Crystal & Symmetry & System & Theory & Result \\
\hline
MgNi$_{2}$Al & P6$_{3}$/mmc & - & MS-B86bl & near-Fermi-level density of states (DOS, window half-width ≈ 0.2 eV) 0.560 states/eV per atom \\
CaYB$_{4}$ & P6/mmm & lattice fixed to that of CaScB$_{4}$ & optB88-vdW & near-Fermi-level density of states (DOS, window half-width ≈ 0.2 eV) 0.273 states/eV per atom \\
Zr$_{2}$TiNi & P4mm & - & mBEEF & formation energy from the elements -0.20 eV atom⁻¹ \\
Zr$_{6}$ScGa$_{2}$P$_{3}$ & C2/m & - & HSE06 & near-Fermi-level density of states (DOS, window half-width ≈ 0.4 eV) 0.627 states/eV per atom; Hill shear modulus 28.94 GPa; Young's modulus (Voigt–Reuss–Hill average) 79.04 GPa; Hill-averaged Poisson ratio 0.365; polycrystalline P-wave velocity 4.924 km s⁻¹; transverse elastic wave velocity in the polycrystal 2.267 km s⁻¹ \\